First-principles data

According to r2SCAN+rVV10, a surface N atom (bonded to 2 Si, and to Hf of the adsorbate; 1.4 Å below the adsorbate-free surface's top heavy atom) beside the adsorbed product of the step Hf-N-H* + SiH2I2 → Hf-N-SiH2I* + HI (earlier: HfCl4 binds at N-H and loses Cl as HCl, then NH3 replaces the grafted group's Cl with NH2, releasing HCl (three times)) on β-Si3N4(0001) with 6.0 NH2 and 6.0 NH per nm² (coverage 0.67 per nm²) (remark: the product may have lower forms) has a N-Si bond distance of 1.69 angstrom and a N(surface)-Hf(adsorbate) bond distance of 2.16 angstrom.